Calculated properties

## 4H-SiC, Si monovacancy complexed with a Si monovacancy, on the quasi-cubic site of Si and the quasi-cubic site of Si, net spin 3 μB at charge -1 and 4 μB at charge -2
r2SCAN results
remark: the same atoms are lower as another defect; the spin is unsure; the pair isn't bound at some charges
mass-weighted displacement ΔQ between charge states -1 and -2: 3.31 amu^½ Å
largest atom displacement on changing charge state, -1/-2: 0.46 angstrom

## monoclinic HfO2 (space group P21/c), substitutional Zr impurity at the Hf site complexed with a H interstitial, net spin 1 μB at charge 0 and 0 μB at charge -1, in a metastable form at charge -1
r2SCAN results
remark: one charge is never the lowest (negative U); one charge would lose its carrier to a band
mass-weighted displacement ΔQ between charge states 0 and -1: 1.71 amu^½ Å
largest atom displacement on changing charge state, 0/-1: 0.13 angstrom